Al2TaNbO8 (Cm) / GGA-PBE (remark: doubtful: it includes the strain energy of another functional's geometry) / formation energy: -2.9 eV/atom